Computed values

When RbScC2S2O4 in P-1, triclinic is calculated with DFT (r2SCAN), the volume per atom is 18 Å³/atom.